Computed values

r²SCAN gives Sn on La's site in hexagonal La2O3 in P-3m1 (net spin 0 μB at charge +1 and 1 μB at charge 0, in a metastable form at charge +1) (remark: one charge is never the lowest (negative U); such energies were too low in their lab check) a vertical emission energy if radiative (electron capture at charge +1) of 0.86 eV and a vertical photoionization energy (electron release from charge 0) of 3.29 eV. r²SCAN predicts that an O atom (bonded to 4 Ga; to 3 Ga without the defect; 2.88 Å from the defect) at an O vacancy holding two H (charge +2; as one H on metal and a hydroxyl; the missing O was bonded to 3 Ga; nearest metals Ga at 1.8 Å, Ga at 1.8 Å, Ga at 2.3 Å, Ga at 2.9 Å and Ga at 3.3 Å) in Ga2O3 (amorphous) (remark: such values missed their lab check; a learned potential made the glass) has a quadrupole coupling C_Q of ¹⁷O of -3.31 MHz and a field-gradient asymmetry η of 0.53. BEEF-vdW on rev-vdW-DF2 geometries predicts that an ordered monolayer of the thiol C6H6S (R-SH → RS* + ½ H2, R = phenyl) on bare RuAl(110) surface (remark: this kind of calculation missed its lab check; r2SCAN+rVV10's magnetism here may be an artefact; at one density or more, a ring has leant over, and binds through its carbons) has a packing density with the lowest energy per molecule (out of 3.19 and 3.99) of 3.19 molecules/nm². rev-vdW-DF2//r2SCAN+rVV10 gives the etch step *GaCl2 + HCl(g) → *GaCl2-Cl + H (on 1 N), where Cl is shared with Ga and Ga (HCl splitting its H-Cl bond) on Cl-covered GaN(0001) having three Cl atoms for each four uppermost Ga (1.05 nm² cell) (remark: not checked against measurements; the polar slab has an unscreened field) an adsorption energy before reaction (negative if bound) of -0.17 eV and a reaction energy (from the separated reactants to the product) of 0.97 eV. PBEsol ΔSCF on r2SCAN+rVV10 geometries gives a Cl atom (bonded to 2 Hf of the surface) of the adsorbed product of the step SiCl4 → SiCl3* + Cl* on bare, unpassivated (-111) surface of the monoclinic polymorph of HfO2 (coverage 0.76 per nm²) (remark: its lab check passed, but had no case like this; the product may have lower forms) a core-level Cl 2p3/2 binding energy (from the vacuum level of the adsorbate-free surface, calibrated to one measured line) of 203.47 eV. RPBE on rescaled PBEsol geometries gives adsorbed atomic B on the (111) surface of Cu in Fm-3m (unreconstructed, with the A step (close-packed, with a square microfacet), on the vicinal (557) surface with terraces 12.4 Å wide, one B per 7.6 Å of step, with B at the step, bonded to 2 Cu of the step's foot and 2 Cu of the step's edge) (remark: not checked against measurements) an energy relative to its best terrace site of -1.03 eV. HSE06 on r2SCAN geometries gives amorphous indium gallium oxide with an atomic In:Ga ratio of 1:5 (defect-free) (remark: such values missed their lab check; a learned potential made the glass) a mean size of the quadrupole coupling C_Q of ⁷¹Ga (highest of 8 quenched samples) of 19.3 MHz and a scatter (1σ) of the mean size of the quadrupole coupling C_Q of ⁷¹Ga (over 8 quenched samples) of 0.9 MHz. harmonic transition-state theory on optB88-vdW//rev-vdW-DF2 gives the reaction Ru(C2H5)Cp(CO)2* → RuCp(CO)2* + C2H5* on Ru(10-15) precovered with 8.9 CO per nm² (1.69 nm² cell) (remark: the same calculation in rev-vdW-DF2 missed its lab check on clean surfaces' barriers; the barrier may be far too high, as the path may not begin at the reactant's lowest pose; any barrier to entering the layer is left out; may be too fast, as any rise to the separated fragments isn't counted) a log10 of the reaction probability per collision from the gas (300 °C, if the layer doesn't block it) of 0.0. HISS predicts that O_i near the Al2O3/GaN(0001) interface (5.1 Å into the amorphous Al2O3 from interface 2, the N face, (000-1), of GaN against Al2O3, bonded to 2 Al + 1 O at charge 0, bonded to 3 Al at charge -2, Fermi level at the VBM of GaN, against O2 molecules) (remark: one site in one model; not checked against measurements) has a formation energy (charge 0) of 0.48 eV and a formation energy (charge -2) of 3.64 eV. r2SCAN on HSE06 geometries gives substitutional iron in C in Fd-3m, #227 (charge -1, spin 1/2, about C3v symmetry, nucleus: C with 3 C at 1.49 to 1.52 Å and 1 Fe at 1.75 Å, 1.75 Å from the atom with the most spin, mean of 3 alike) a net spin on the atom (in its Voronoi cell) of 0.009 electrons. HSE06 on r2SCAN geometries gives P63mc 4H-SiC with 1.56% substitution of Si by Mg (7.6×10²⁰ cm⁻³) (periodic array of neutral dopants, site beside 4 C (quasi-cubic), at the undoped r2SCAN lattice, site symmetry 3m, no spin-orbit coupling) (remark: not checked against measurements; another form is close in energy, and other methods may prefer it) a shift on doping of the lowest level into which the valence band edge splits (minority spin) of -0.081 eV, a spectral weight of the lowest level into which the valence band edge splits (minority spin) of 82 %, a shift on doping of the second-lowest level into which the valence band edge splits (minority spin) of 0.875 eV and a spectral weight of the second-lowest level into which the valence band edge splits (minority spin) of 16 %. harmonic transition-state theory on r2SCAN+rVV10//rev-vdW-DF2 predicts that the reaction Al(C2H5)3* → Al(C2H5)2* + C2H5* on Al/Rh-terminated RhAl(110) precovered with 15.8 Rh per nm² (1.01 nm² cell) (remark: the same calculation in rev-vdW-DF2 missed its lab check on clean surfaces' barriers; may be too fast, as any rise to the separated fragments isn't counted) has a log10 of the reaction probability per collision from the gas (300 °C) of 0.0. LAK on r2SCAN geometries gives an In atom (neighbours O at 2.05, 2.08, 2.12 and 2.33 Å; nearest metal In at 3.26 Å; 2.1 Å from the defect) with the most spin in its sphere at an O vacancy with one H 3.3 Å away (charge 0; as H on metal; the missing O was bonded to 3 In; the metals nearest to the vacant site are In at 1.6 Å, In at 2.1 Å, In at 2.4 Å, In at 3.1 Å and In at 3.8 Å) in amorphous In2O3 (remark: not checked against measurements; a learned potential made the glass; the isotropic part lacks core polarization; this form is never the stable one in HSE06) an isotropic ¹¹⁵In hyperfine coupling of 1568 MHz, a principal ¹¹⁵In hyperfine value (smallest in size) of 1500 MHz, a principal ¹¹⁵In hyperfine value (middle in size) of 1502 MHz and a principal ¹¹⁵In hyperfine value (largest in size) of 1703 MHz. ωB97M-V//ωB97X-D3(BJ) gives the gas-phase dissociation MnCp(CO)(SMe2)⁺ → MnCp(SMe2) + CO⁺ (remark: not checked against measurements; a ground state's spin is unsure) a dissociation energy at 0 K of 9.75 eV. RPBE//rev-vdW-DF2 gives CCCC(CF2)O adsorbed on Al/Cu-terminated θ-CuAl2(101) (remark: the same calculation in rev-vdW-DF2 missed its lab check; the surface itself rearranges) a formation energy (against CH4(g), H2O(g), HF(g) and H2(g)) of 10.97 eV. HSE06-D3(BJ)//r2SCAN+rVV10 gives the reaction Zr(Me2amd)2* + 2 F* → Zr vacancy + ZrF2(Me2amd)2(g) (Me2amd = N,N'-dimethylacetamidinate) at a top Zr atom (originally bonded to 6 F; already out on the surface, 6.4 Å from its lattice site) on fluorinated m-ZrO2(-111), F areal density 18.0 × 10¹⁴ cm⁻² (in a rebuilt form of the surface, 1.33 nm² cell) (remark: not checked against measurements; includes a rearrangement of the surface; the last uptake includes an O atom's return to its site; the surface has many rebuilt forms, and lower ones may exist; the surface is metastable, as it has a lower form) a desorption energy of the etch product of 4.05 eV. r2SCAN ΔSCF on HSE06 geometries predicts that an O atom (bonded to 3 Al at 1.79 to 1.93 Å; 3.6 Å into the amorphous Al2O3 from the interface) in a stack of amorphous Al2O3 on amorphous InGaZn4O7 (remark: atoms' shifts narrowly missed their lab check; one small model of the interface) has a core-level O 1s binding-energy shift (relative to the mean line inside the amorphous Al2O3) of 0.20 eV. binary-encounter-Bethe (BEB) theory on G0W0 levels//ωB97X-D3(BJ) predicts that gaseous Zr(NCO)(OMe)3 (name: (isocyanato)trimethoxozirconium) (remark: not checked against measurements) has a total electron-impact ionization cross section at 100 eV of 23.5 Å², a total electron-impact ionization cross section at 200 eV of 19.4 Å², a total electron-impact ionization cross section at 500 eV of 11.8 Å² and a total electron-impact ionization cross section at 1000 eV of 7.25 Å². PBE0-D3(BJ)//ωB97X-D3(BJ) predicts that the gas-phase abstraction Ni(Me-amd)2 + OH → Ni(CH3NC(CH3)NCH2)(Me-amd) + H2O (Me-amd: N,N'-dimethylacetamidinate) (remark: the same calculation in ωB97M-V missed its lab check on transition metals' reaction enthalpies; spin-contaminated) has a reaction enthalpy at 298 K of -143.6 kJ/mol. r2SCAN+rVV10 gives a C atom (in C4H12N2Zr; bonded to 3 H and N; one of 4 alike) of the adsorbed product of the step O-H* + O-Zr(NMe2)3* → (O)2Zr(NMe2)2* + HNMe2 (earlier: Zr(NMe2)4 binds at O-H and loses NMe2 as HNMe2) on hydroxylated monoclinic ZrO2(-111), with 4.5 bridging OH per nm² (coverage 0.75 per nm²) (remark: the product may have lower forms) a shortest bond length C-H of 1.09 Å, a longest bond length C-H of 1.10 Å, a bond length C-N of 1.45 Å and a height above the adsorbate-free surface's top heavy atom of 2.5 Å. r2SCAN ΔSCF on r2SCAN+rVV10 geometries gives a C atom (in C4H10AlO; bonded to H, O and 2 C) of the adsorbed product of the step N-H* + AlMe2(OiPr) → N-AlMe(OiPr)* + CH4 on TiN(111), with a full layer of NH in the places of the next N (coverage 1.08 per nm²) (remark: not checked against measurements; an idealized termination; the product may have lower forms) an initial-state part of the C 1s shift (relative to C bonded to H, O and 2 C in gaseous AlMe2(OiPr), after adding the adsorbate-free surface's work function) of -0.94 eV. binary-encounter-Bethe (BEB) theory on G0W0 levels//ωB97X-D3(BJ) gives gaseous MoCl(PMe3)2 (name: chlorobis(trimethylphosphine)molybdenum) (remark: not checked against measurements) an electron-impact ionization rate coefficient (Maxwellian electrons, kT = 2 eV) of 4.1e-15 m³/s, an electron-impact ionization rate coefficient (Maxwellian electrons, kT = 3 eV) of 1.9e-14 m³/s, an electron-impact ionization rate coefficient (Maxwellian electrons, kT = 5 eV) of 8.3e-14 m³/s and an electron-impact ionization rate coefficient (Maxwellian electrons, kT = 10 eV) of 3.4e-13 m³/s. one-shot HSE06 on r2SCAN+rVV10 orbitals and geometries predicts that free-standing SnO2 in the rutile structure (P42/mnm, (110) slab, thickness = 4 cation layers) (2×1 cell, with 1 × (3 O replaced by 2 N) on each face per 43 Å² cell) (remark: not checked against measurements) has a surface energy (mean of both faces, relative to the crystal and free NH3 and H2O at 0 K) of 2.4 J/m2, an energy relative to the bulk rutile (P42/mnm) phase and free NH3 and H2O at 0 K of 805.7 meV per cation, an energy change from the bare film (per 3 O replaced by 2 N, taking up NH3 and giving off H2O, negative if favorable) of 3.185 eV and a change in ionisation energy from the bare film (from the bulk band edge, mean of both faces) of -0.54 eV. rev-vdW-DF2 predicts that the reaction (CH3)2NNH2* → N(CH3)2* + NH2* on Mo(110) precovered with 1.7 C6H6 per nm² (1.75 nm² cell) (remark: this method missed its lab check on clean surfaces' barriers) has an activation barrier from the adsorbed reactant of 0.23 eV.